{"compound": "hexagonal Sr₂Th₃CSb₃", "space_group": "P6₃/mcm", "system": "(112̄2) slab", "method": "r2SCAN", "E_vac − EF [eV]": 2.8}
{"compound": "Ti4MoN5", "space_group": "I4/m", "system": "neutral N vacancy, N-rich", "method": "r2SCAN", "formation energy E_f [eV]": 1.4}
{"compound": "Nb4Fe5Si3", "space_group": "R-3m", "method": "r2SCAN", "net magnetic moment μ [μB per atom]": 0.0}
{"compound": "trigonal Sr₉O₈S", "space_group": "P3̄m1", "method": "HSE06", "calculated smallest valence-to-conduction band separation at the same k-point [eV]": 3.54, "calculated Eg (with SOC) [eV]": 2.98}
{"compound": "cubic La₁₂IrIn₄", "space_group": "Im3̄m", "system": "no spin", "method": "r2SCAN", "formation energy [eV per atom]": -0.4}
{"compound": "tetragonal Hf₂SnGeO₈", "space_group": "I4̄2m", "method": "r2SCAN", "modulus of rigidity [GPa]": 66, "Young's modulus E [GPa]": 181}
{"compound": "rhombohedral Sr₇Ir₄O₁₅", "space_group": "R32", "method": "r2SCAN", "formation energy [eV per atom]": -2.1}
{"compound": "hexagonal LaPtP", "space_group": "P6̄m2", "method": "r2SCAN", "net magnetic moment μ [μB per atom]": 0.0}
{"compound": "monoclinic Cu₂Ti₅O₁₂", "space_group": "P2₁/c", "system": "(100) slab", "method": "r2SCAN+U", "ionization potential (IP) [eV]": 6.2}
{"compound": "cubic CoRh₂Zn", "space_group": "Fm3̄m", "method": "OFR2", "calculated VBM–CBM gap [eV]": 0.0}
{"compound": "Cd15Ga16GeO16N16", "space_group": "P1", "method": "HSE06", "calculated Eg (with SOC) [eV]": 1.21, "theoretical density [g/cm³]": 6.50, "formation energy with respect to competing phases [meV atom⁻¹]": 138}
{"compound": "Lu3Al5O12", "space_group": "Ia-3d", "method": "HSE06", "calculated VBM–CBM gap [eV]": 6.6, "measured": "optical gap = 7.5 eV (garnet, Ce3+-activated phosphor host)"}